compound & symmetry & system & method & remark & energy of formation [eV] \\
\hline
delafossite AgScO2 & R-3m & neutral Sc vacancy, Sc-rich & r2SCAN meta-GGA & ends as Ag on Sc's site beside a vacancy of Ag & 11.63 \\